Calculations on cerium incorporated on the silicon sublattice (CeSi) (site 2 of 2) in α-Si₃N₄ (1 of 12 replaced) with LDA yield a substitutional energy of 2.76 eV.

Calculations on tellurium incorporated on the arsenic sublattice (TeAs) (next to 4 Ga) in InGa₂As₃ (space group Cm, no. 8) (biaxial ε_∥ = +0.8% in (101̄0) ({211} in cubic indices), 1/12 substitution) with PBEsol+D3(BJ) (remark: doubtful: it includes the strain energy of another functional's geometry) yield a substitutional energy of 0.42 eV.

With SCAN, we obtain for chlorine incorporated on the sulfur sublattice (ClS) in CdI2-type HfS₂ (1 of 18 replaced) (remark: doubtful: it includes the strain energy of another functional's geometry) a substitutional energy of -0.06 eV.

Calculations on silicon incorporated on the arsenic sublattice (SiAs) in chalcopyrite ZnGeAs₂ (+3% biaxial strain in the (001) plane, 1/16 doping) with vdW-DF-cx (remark: doubtful: it includes the strain energy of another functional's geometry) yield a substitutional energy of 1.04 eV.

With PET-OMat-S (machine-learned potential), we obtain for zinc incorporated on the indium sublattice (ZnIn) (next to 1 As and 3 P) in In₂AsP (space group P3m1, no. 156) (1 of 18 replaced) a substitutional energy of 0.28 eV.

Calculations on mercury incorporated on the aluminum sublattice (HgAl) (3-fold site) in Al₂NP (space group P3m1, no. 156) (1 of 18 replaced) with PBEsol (remark: doubtful: it includes the strain energy of another functional's geometry) yield a substitutional energy of 1.83 eV.

Calculations on antimony incorporated on the tin sublattice (SbSn) (site 2 of 2) in SnGe₂ (space group P3m1, no. 156) (1 of 8 replaced) with r2SCAN (remark: doubtful: it includes the strain energy of another functional's geometry) yield a substitutional energy of 0.58 eV.

With PBEsol, we obtain for Sn substituting for Sb in CaMn2Sb2 (space group P-3m1) (1 in 12) (remark: doubtful: it includes the strain energy of another functional's geometry) a substitutional energy of 0.77 eV.

With PET-OMat-S+D3(BJ) (machine-learned potential), we obtain for zirconium incorporated on the hafnium sublattice (ZrHf) in HfTiO₄ (space group I4̄m2, no. 119) (1 of 5 replaced) a substitutional energy of 0.43 eV.

With rSCAN, we obtain for oxygen incorporated on the nitrogen sublattice (ON) (next to 3 Si) in Ge₃Si₃N₈ (space group R3, no. 146) (1 of 16 replaced) (remark: doubtful: it includes the strain energy of another functional's geometry) a substitutional energy of 0.82 eV.

With MACE-MPA-0 (machine-learned potential), we obtain for Sb substituting for Se (site 1 of 3) in Pt2SSe3 (space group P3m1) (1 in 12) (remark: doubtful: it includes the strain energy of another functional's geometry) a substitutional energy of 0.19 eV.

With PBEsol, we obtain for boron incorporated on the germanium sublattice (BGe) (site 5 of 7) in SiGe₇ (space group P3m1, no. 156) (1 of 28 replaced) a substitutional energy of 0.86 eV.